Calculated properties

formula & space group & functional & remark & formation energy [eV/atom] \\
\hline
rhombohedral Zr$_{2}$SnN & #160 & OFR2 & - & -1.25 \\
CuAgGeS2Te & Cm & DFT (r2SCAN) & - & -0.28 \\
NaGeP & R3m & AM05 & doubtful: it includes the strain energy of another functional's geometry & -0.27 \\
BaPdGe2 & R-3m & hybrid DFT (HSE06) & doubtful: it includes the strain energy of another functional's geometry & -0.71 \\
monoclinic Sc$_{6}$As$_{3}$TeSe$_{2}$ & #12 & PET-MAD-S 1.6 (machine-learned potential) & - & -1.67 \\
cubic TiSe$_{2}$ & #227 & DFT (r2SCAN) & - & -1.29 \\
monoclinic Ag$_{2}$HgSnS$_{3}$Se & #8 & r²SCAN+SOC & - & -0.32 \\
trigonal In$_{2}$AlN$_{2}$Sb & #156 & DFT (PBEsol) & - & -0.10 \\
hexagonal TaAg$_{3}$ & #187 & optB88-vdW & doubtful: it includes the strain energy of another functional's geometry & 0.18 \\
CsKMg2Sb2 & P4mm & vdW-DF2 & - & -0.68 \\
tetragonal La$_{2}$EuCaMg$_{2}$ & #139 & DFT (r2SCAN) & - & -0.06 \\
hexagonal Os$_{2}$B$_{3}$ & #194 & LAK & - & -0.25 \\
tetragonal AuBiO$_{4}$ & #82 & DFT (PBEsol) & doubtful: two programs disagree under PBEsol & -0.33 \\
orthorhombic Ca$_{2}$Pd$_{4}$SiGeAs$_{2}$ & #38 & SCAN & doubtful: it includes the strain energy of another functional's geometry & -0.86 \\
tetragonal ordered Sc$_{0.8}$In$_{0.2}$N & #87 & DFT (r2SCAN) & - & -1.74 \\
Y2ScN2 & Cm & BLYP & doubtful: it includes the strain energy of another functional's geometry & -1.61 \\
Ga4PAs2Sb & I-4 & hybrid DFT (HSE06) & - & -0.39 \\
tetragonal InAl$_{4}$PSb$_{4}$ & #82 & PET-MAD-S 1.6 (machine-learned potential) & - & -0.31 \\
Nb8Sn & Fmmm & DFT (r2SCAN) & - & -0.05 \\
Ag4TiGeS6 & P1 & DFT (LDA) & doubtful: it includes the strain energy of another functional's geometry & -0.45 \\
tetragonal ZrMoN & #129 & SCAN & doubtful: it includes the strain energy of another functional's geometry & -1.32 \\
monoclinic Hf$_{2}$PtSe$_{4}$Te$_{2}$ & #8 & rVV10 & - & -0.78 \\
cubic SnSTe & #216 & DFT (PBEsol) & - & -0.25 \\
tetragonal LaIr$_{2}$GeSi & #107 & DFT (PBEsol) & - & -0.94 \\
Cd2HgZnS4 & P3m1 & DFT (PBEsol) & - & -0.55 \\
tetragonal Pb$_{4}$MgS$_{3}$Se$_{2}$ & #107 & hybrid DFT (HSE06) & - & -0.72 \\
monoclinic BiSbTe$_{3}$ & #11 & DFT (r2SCAN) & - & -0.17 \\
Tl3ClBr2 & Immm & SevenNet-l3i5 (machine-learned potential) & - & -0.99 \\
rhombohedral SrNiAuGa & #160 & hybrid DFT (HSE06) & - & -0.45 \\
Y2ErAuZn2 & P-3m1 & DFT (PBEsol) & - & -0.55 \\
Pb4GeSn3 & P-43m & hybrid DFT (HSE06) & - & 0.20 \\
orthorhombic Ga$_{4}$N$_{3}$As & #25 & TPSS & doubtful: it includes the strain energy of another functional's geometry & -0.25 \\